| compound | symmetry | case | theory | relative Si-p weight at the conduction band edge of the isolated layer [%] |
|---|---|---|---|---|
| AlSiS | R-3m | orbitals: Al S Si | r²SCAN+D4 | 6 |